Calculated properties

## NbMnCo (space group Imma)
r2SCAN results
shear modulus: 106 GPa
Young's modulus: 266 GPa
Poisson ratio: 0.25
density: 8.57 g/cm³
hydrostatic bulk modulus: 177 GPa
universal anisotropy index: 0.33

## Ti5P3 (space group P63/mcm)
r2SCAN results
magnetic moment: 0.1 μB/atom

## V₄W₂Zn₃C₃ (space group C2/c)
r2SCAN results
mean Bader charge (V): 1.22 e
mean Bader charge (W): 0.86 e
mean Bader charge (Zn): -0.43 e
mean Bader charge (C): -1.77 e

## C₁₂H₁₂O₇ (space group P1̄)
HSE06 results
calculated least direct gap: 4.13 eV
calculated band gap with spin-orbit coupling: 4.13 eV

## Y₂Pd₃Al₉ (space group C2/c)
r2SCAN results
resistivity times mean free path along worst axis: 39.2 ×10⁻¹⁶ Ω m²

## elpasolite K₂LiScF₆ (space group Fm3̄m)
r2SCAN results
electron effective mass: 15.00 m_e

## Pd₆Ag₅Al (space group Cmmm)
r2SCAN results
permittivity at 633 nm (ε1): -9.0
permittivity at 633 nm (ε2): 17

## CuMnTeO₆ (space group P4₂nm)
HSE06 results
calculated least direct gap: 1.31 eV

## La₂Pd₄CuAl₃ (space group P4̄m2)
r2SCAN results
colour CIELAB (L*): 79
colour CIELAB (a*): 2
colour CIELAB (b*): 4
colour CIELAB (C*): 4

## LaPd₂Zn₃ (space group P6/mmm)
r2SCAN results
reflectance (450 nm): 42 %
reflectance (550 nm): 51 %
reflectance (633 nm): 67 %
reflectance (650 nm): 69 %

## K₂CaCoF₆ (space group P2/m)
r2SCAN+U results
nearest neighbours (Co–F): 2.01 Å
nearest neighbours (Ca–F): 2.14 Å
nearest neighbours (K–F): 2.98 Å

## Tl₂SiS₃ (space group P1̄)
r2SCAN+rVV10 shifted to the HSE06 gap results
refractive index at 589 nm (at 19° from a): 2.67
refractive index at 589 nm (at 28° from b): 2.70
refractive index at 589 nm (at 26° from c): 2.88